## gaseous GeHMe2, name: hydridodimethylgermanium
CCSD(T)//ωB97X-D3(BJ) results
remark: not checked against measurements
vertical ionisation energy (VIE): 7.70 eV
adiabatic ionization potential: 6.78 eV
EA_vert: 0.62 eV
adiabatic electron affinity (AEA): 1.29 eV
vertical electron detachment energy of the anion: 1.83 eV